crystal  system  functional  remark  free-hole-to-acceptor ratio p/N$_A$
GaAlAs$_2$ in the P-4m2 structure with 6.25% substitution of Al by Mg (6.8×10²⁰ cm⁻³)  ordered alloy, periodically repeated neutral dopants, lattice constants fixed at the undoped r2SCAN values, no SOC  DFT-r2SCAN  not checked against measurements  1